- amorphous Zn₀.₆₆Sn₀.₂₁Ga₀.₁₃O₁.₂₇₅: r²SCAN (remark: a learned potential made the glass) static dielectric constant 13.6
- amorphous C51Si49 at 2.469 g/cm³: r²SCAN+rVV10 (remark: a learned potential made the glass) pressure -13 GPa
- amorphous Sn45In35Zr14Ge6 oxide: r²SCAN with HSE06's shift (remark: a learned potential made the glass) refractive index at 633 nm 2.075
- amorphous In₀.₅₇Sn₀.₁₉Zn₀.₁₇Ge₀.₀₇O₁.₅₄₅: r²SCAN (remark: a learned potential made the glass) static dielectric constant 15.9